Calculated properties

LiNiPO4 (space group Cmcm), at 600 K; r2SCAN+U; κph: 4.7 W/m·K; isotopically pure lattice thermal conductivity: 4.7 W/m·K; lattice thermal conductivity of a polycrystal with 100 nm grains: 3.9 W/m·K; lattice heat diffusivity: 1.2 mm²/s; CV/V: 3.79 MJ/(m³ K); Cv-weighted anharmonic phonon linewidth as % of frequency: 6.2
CuBO2 (space group I-42d), at 600 K; DFT-r2SCAN; κph: 3.1 W/m·K; isotopically pure lattice thermal conductivity: 3.1 W/m·K; lattice thermal conductivity of a polycrystal with 100 nm grains: 3.0 W/m·K; lattice heat diffusivity: 0.70 mm²/s; CV/V: 4.45 MJ/(m³ K); Cv-weighted anharmonic phonon linewidth as % of frequency: 7.9
CuBe2GaSe4 (space group I-42m), at 300 K; DFT-r2SCAN; κL,a: 18 W/m·K; κL along b: 18 W/m·K; c-axis lattice thermal conductivity: 15 W/m·K
GaIrS3 (space group P21/m), at 600 K; r2SCAN+rVV10; κph: 7.3 W/m·K; isotopically pure lattice thermal conductivity: 7.3 W/m·K; lattice thermal conductivity of a polycrystal with 100 nm grains: 4.5 W/m·K; lattice heat diffusivity: 3.6 mm²/s; CV/V: 2.00 MJ/(m³ K); Cv-weighted anharmonic phonon linewidth as % of frequency: 2.4
Zn2SiSe4 (space group I-42m), at 300 K; DFT-r2SCAN; κL,a: 6.4 W/m·K; κL along b: 6.4 W/m·K; c-axis lattice thermal conductivity: 9.8 W/m·K
La2ScVS6 (space group P21/c), at 600 K; DFT-r2SCAN; κph: 1.4 W/m·K; isotopically pure lattice thermal conductivity: 1.4 W/m·K; lattice thermal conductivity of a polycrystal with 100 nm grains: 1.2 W/m·K; lattice heat diffusivity: 0.78 mm²/s; CV/V: 1.85 MJ/(m³ K); Cv-weighted anharmonic phonon linewidth as % of frequency: 4.5
Ag2InGaTe4 (space group I-42m), at 300 K; r2SCAN+rVV10; κL,a: 1.7 W/m·K; κL along b: 1.7 W/m·K; c-axis lattice thermal conductivity: 1.1 W/m·K
CrON (space group C2/m), at 300 K; DFT-r2SCAN; κph: 36 W/m·K; isotopically pure lattice thermal conductivity: 37 W/m·K; lattice thermal conductivity of a polycrystal with 100 nm grains: 21 W/m·K; lattice heat diffusivity: 11 mm²/s; CV/V: 3.24 MJ/(m³ K); Cv-weighted anharmonic phonon linewidth as % of frequency: 0.68
AgScCr2O8 (space group I-4m2), at 300 K; DFT-r2SCAN; κL,a: 1.7 W/m·K; κL along b: 1.7 W/m·K; c-axis lattice thermal conductivity: 1.6 W/m·K
InAlS3 (space group Cmc21), at 600 K; r2SCAN+rVV10; κL,a: 3.9 W/m·K; κL along b: 0.74 W/m·K; c-axis lattice thermal conductivity: 3.4 W/m·K
Ag2CuPtO4 (space group P2/m), at 300 K; DFT-r2SCAN; κph: 4.2 W/m·K; isotopically pure lattice thermal conductivity: 4.3 W/m·K; lattice thermal conductivity of a polycrystal with 100 nm grains: 3.8 W/m·K; lattice heat diffusivity: 1.7 mm²/s; CV/V: 2.51 MJ/(m³ K); Cv-weighted anharmonic phonon linewidth as % of frequency: 5.3
YCuZrS4 (space group Imma), at 300 K; DFT-r2SCAN; κL,a: 3.4 W/m·K; κL along b: 2.6 W/m·K; c-axis lattice thermal conductivity: 2.7 W/m·K
Pd3P2Se6S2 (space group P-3m1), at 300 K; r2SCAN+rVV10; κL,a: 1.8 W/m·K; κL along b: 1.8 W/m·K; c-axis lattice thermal conductivity: 1.4 W/m·K
CaNi3(CO3)4 (space group R32), at 600 K; r2SCAN+U; κL,a: 1.7 W/m·K; κL along b: 1.7 W/m·K; c-axis lattice thermal conductivity: 1.8 W/m·K
TiV3O8 (space group P1), at 300 K; r2SCAN+U; κL,a: 8.9 W/m·K; κL along b: 7.2 W/m·K; c-axis lattice thermal conductivity: 7.3 W/m·K
Mg2SnSiP4 (space group I-4), at 600 K; DFT-r2SCAN; κph: 7.7 W/m·K; isotopically pure lattice thermal conductivity: 7.8 W/m·K; lattice thermal conductivity of a polycrystal with 100 nm grains: 4.2 W/m·K; lattice heat diffusivity: 4.4 mm²/s; CV/V: 1.74 MJ/(m³ K); Cv-weighted anharmonic phonon linewidth as % of frequency: 1.5
ZnInAsSe (space group R3m), at 300 K; r2SCAN+rVV10; κph: 10 W/m·K; isotopically pure lattice thermal conductivity: 10 W/m·K; lattice thermal conductivity of a polycrystal with 100 nm grains: 4.9 W/m·K; lattice heat diffusivity: 6.5 mm²/s; CV/V: 1.55 MJ/(m³ K); Cv-weighted anharmonic phonon linewidth as % of frequency: 1.6
Al7BN8 (space group Cm), at 300 K; DFT-r2SCAN; κL,a: 51 W/m·K; κL along b: 48 W/m·K; c-axis lattice thermal conductivity: 47 W/m·K
Li2BeSiS4 (space group I-4), at 600 K; DFT-r2SCAN; κL,a: 6.6 W/m·K; κL along b: 6.6 W/m·K; c-axis lattice thermal conductivity: 7.3 W/m·K
Lu2GeO5 (space group P21/c), at 600 K; DFT-r2SCAN; κL,a: 1.7 W/m·K; κL along b: 2.1 W/m·K; c-axis lattice thermal conductivity: 1.7 W/m·K
NaBa3NbO6 (space group R-3c), at 300 K; DFT-r2SCAN; κph: 3.2 W/m·K; isotopically pure lattice thermal conductivity: 3.2 W/m·K; lattice thermal conductivity of a polycrystal with 100 nm grains: 2.2 W/m·K; lattice heat diffusivity: 1.5 mm²/s; CV/V: 2.14 MJ/(m³ K); Cv-weighted anharmonic phonon linewidth as % of frequency: 2.9
BaCa2Si3O9 (space group P-1), at 300 K; DFT-r2SCAN; κph: 2.4 W/m·K; isotopically pure lattice thermal conductivity: 2.4 W/m·K; lattice thermal conductivity of a polycrystal with 100 nm grains: 1.8 W/m·K; lattice heat diffusivity: 1.1 mm²/s; CV/V: 2.15 MJ/(m³ K); Cv-weighted anharmonic phonon linewidth as % of frequency: 2.1
YCuTe2 (space group P3m1), at 300 K; r2SCAN+rVV10; κph: 4.2 W/m·K; isotopically pure lattice thermal conductivity: 4.2 W/m·K; lattice thermal conductivity of a polycrystal with 100 nm grains: 2.5 W/m·K; lattice heat diffusivity: 2.9 mm²/s; CV/V: 1.45 MJ/(m³ K); Cv-weighted anharmonic phonon linewidth as % of frequency: 1.8
high-temperature monoclinic BiPO4, at 600 K; DFT-r2SCAN; κL,a: 1.6 W/m·K; κL along b: 1.5 W/m·K; c-axis lattice thermal conductivity: 2.0 W/m·K